DFT results

| Formula | Symmetry | System | Method | Result |
|---|---|---|---|---|
| (010)-oriented ThAuAl2 surface | Cmcm | - | the study of adsorption in HSE06 (starting from r²SCAN's structures) | adsorption energy E_ads of COOH calculated with the HSE06 hybrid functional -1.25 eV; adsorption energy E_ads of HCOO calculated with the HSE06 hybrid functional -2.71 eV; E_ads(COOH) − E_ads(HCOO) (HSE06) 1.455 eV |
| C15 LaNi2 | Fd-3m | (100) surface | the study of adsorption in HSE06 (starting from r²SCAN's structures) | adsorption energy E_ads of COOH calculated with the HSE06 hybrid functional -2.57 eV; E_ads(COOH) − E_ads(HCOO) (HSE06) 0.672 eV; adsorption energy E_ads of HCOO calculated with the HSE06 hybrid functional -3.24 eV |
| (021)-oriented LiCu3 surface | Cmmm | - | the study of adsorption in HSE06 (starting from r²SCAN's structures) | adsorption energy E_ads of COOH calculated with the HSE06 hybrid functional -1.24 eV; adsorption energy E_ads of HCOO calculated with the HSE06 hybrid functional -2.12 eV; E_ads(COOH) − E_ads(HCOO) (HSE06) 0.874 eV |